According to RPBE-D3//r2SCAN+rVV10, ZnEt2 adsorbed on fluorinated monoclinic HfO2(001), with 7.6 bridging F per nm² (not dissociated, surface concentration 0.95E14 cm-2) (remark: not checked against measurements; one of several forms of this termination; the surface is metastable, as it has a lower form) has an adsorption energy (negative if bound) of -0.74 eV.
At the DFT (r2SCAN) level, an O atom (bonded to 2 In and 2 Zn; 2.67 Å from the defect) at an O vacancy holding one H (charge -1; as H on metal; the missing O was bonded to 2 In and 2 Zn; nearest metals In at 2.1 Å, Zn at 2.2 Å, Zn at 2.3 Å, In at 2.4 Å and In at 2.8 Å) in amorphous In-Ga-Zn-O (In:Ga:Zn = 4:2:3) (remark: such values missed their lab check; a learned potential made the glass; it may ionize in a larger cell; metals trap two of the electrons, and in HSE06 such forms are almost never as stable as charge +1) shows a quadrupole coupling C_Q of ¹⁷O of 2.87 MHz and a field-gradient asymmetry η of 0.70.
At the scalar-relativistic CCSD(T) level, an isolated Ag⁰–Hf⁰ atom pair (lowest-energy electronic solution found, classical scattering integral over the repulsive part of the pair potential, energy as E$_{CM}$) (remark: not checked against measurements) shows a momentum-transfer cross section (at 100 eV) of 5.04 Å² and a momentum-transfer cross section (at 300 eV) of 3.31 Å².
At the LAK on r2SCAN geometries level, an O atom (bonded to 4 In; to 3 In without the defect; 2.82 Å from the defect) at interstitial H (charge -1; as H on metal; nearest metals Zn at 1.7 Å, In at 2.3 Å, In at 2.4 Å, In at 2.5 Å and In at 3.0 Å) in amorphous In-Ga-Zn oxide (In:Ga:Zn = 4:1:1) (remark: such values missed their lab check; a learned potential made the glass; usually not the lowest form at this charge; includes a lasting rearrangement of the glass) shows a quadrupole coupling C_Q of ¹⁷O of -2.78 MHz.
At the r2SCAN + T-matrix and Boltzmann transport level, Sb$_\text{Al}$ in corundum (Al$_{2}$O$_{3}$) (neutral defects, 1 × 10²⁰ cm⁻³, directionally averaged) (remark: this method missed its lab check; may not be converged in the phonon mesh) shows a reduction of the lattice thermal conductivity at 300 K of 32 % and an added thermal resistivity at 300 K of 12 m K/kW.
At the HSE06//r2SCAN+rVV10 level, the reaction HF(g) → HF(surface, split or whole) on initially clean AlN(10-10) with 3.2 adsorbed HF molecules per nm² (0.93 nm² surface cell) (remark: not checked against measurements) shows a mean reaction energy (from zero up to this coverage) of -3.54 eV and a mean reaction energy (from 2.2 per nm² up to this coverage) of -3.22 eV.
At the rev-vdW-DF2 level, an ordered monolayer of the amine C10H6F17N (R-NH2 → RNH2*, R = 1H,1H,2H,2H-perfluorodecyl) on bare Mo(110) surface (coverage 2.86 molecules nm⁻², 1 per surface cell) (remark: this kind of calculation missed its lab check) shows a monolayer thickness (from the uncoated surface's top atom to the molecules', not counting H) of 12.0 Å.
According to harmonic transition-state theory on rev-vdW-DF2, the reaction Ru(acac)3* → Ru(CH3C(O)CHC(CH2)O)(acac)2* + H* on Ru(0001) precovered with 12.6 Si per nm² (1.59 nm² cell, acac: acetylacetonate) (remark: this method missed its lab check on clean surfaces' barriers; the surface itself rearranges; an adsorbed state may be short-lived; the layer has a lower arrangement that the search missed; the barrier may be far too high, as the path may not begin at the reactant's lowest pose; the layer rearranges into a lower form than its reference; the search may have missed a lower arrangement of the layer; only an estimate, as no saddle converged; may be too fast, as any rise to the separated fragments isn't counted) has a log10 of the forward rate constant in s⁻¹ (200 °C) of 9.9, a log10 of the forward rate constant in s⁻¹ (300 °C) of 10.1 and a log10 of the forward rate constant in s⁻¹ (400 °C) of 10.3.